With PBEsol, we obtain for In substituting for Ge in Mn3Ge in P63/mmc (16.7% In) a density of states within about 0.4 eV of the Fermi level of 1.266 states/eV per atom, a spin polarisation near the Fermi level of 40.27 %, a net spin moment of the cell of 25.63 μB and a largest spin moment on one atom of 1.479 μB. Calculations on Ti2IrRhNi2Al2 in P-4m2 with HISS yield a density of states within about 0.4 eV of the Fermi level of 0.517 states/eV per atom. With r2SCAN, we obtain for tetragonal MnCoPd6 in P4/mmm a density of states within about 0.4 eV of the Fermi level of 0.771 states/eV per atom, a spin polarisation near the Fermi level of -34.00 % and a largest spin moment on one atom of 4.228 μB. With r²SCAN+D3(BJ)-ATM, we obtain for a neutral niobium-on-titanium antisite defect (NbTi) (site 4 of 5) in trigonal Ti5NbC2N4 in P3m1 (periodic cell with 48 atoms) (remark: doubtful: the cells may differ in a second way, such as a distortion that only some of them made, so their differences needn't come from the stated change) a density of states within about 0.4 eV of the Fermi level of 0.316 states/eV per atom. With LDA, we obtain for substitutional oxygen on the nitrogen site (ON) in trigonal Hf3Zr3C4N2 in P-3m1 (1/6 substitution) a density of states within about 0.4 eV of the Fermi level of 0.200 states/eV per atom. With r²SCAN+D3(BJ), we obtain for trigonal Ti3TaAl2N2 in P3m1 a density of states within about 0.4 eV of the Fermi level of 0.396 states/eV per atom. With EV93, we obtain for trigonal Pd2P in P31m a density of states within about 0.4 eV of the Fermi level of 0.516 states/eV per atom. With N12, we obtain for substitutional nickel on the rhodium site (NiRh) (site 2 of 2) in tetragonal Rh3In in I4/mmm (3.7% Ni-doped) a density of states within about 0.4 eV of the Fermi level of 1.092 states/eV per atom. Calculations on orthorhombic YNiAl3 in Pnma with PBEsol yield a density of states within about 0.4 eV of the Fermi level of 0.451 states/eV per atom. With HSE06, we obtain for a neutral vacancy on the manganese sublattice (VMn) in tetragonal YMn2Al2C in P4/mmm (periodic cell with 24 atoms) a density of states within about 0.4 eV of the Fermi level of 0.322 states/eV per atom, a spin polarisation near the Fermi level of -2.64 %, a net spin moment of the cell of 18.08 μB and a largest spin moment on one atom of 3.189 μB. With HSE12s, we obtain for substitutional yttrium on the tin site (YSn) in hexagonal Cu3Sn in P63/mmc (1/6 substitution) a density of states within about 0.4 eV of the Fermi level of 0.237 states/eV per atom. Calculations on substitutional nickel on the zinc site (NiZn) (next to 4 Au and 4 Rh) in orthorhombic Rh3AuZn4 in Pmmm (1/16 substitution) with PBEsol yield a density of states within about 0.4 eV of the Fermi level of 0.505 states/eV per atom.